At the DFT (PBEsol) level, trigonal CdPb₂STe₂ (P-3m1) shows a theoretical band gap of 0.21 eV.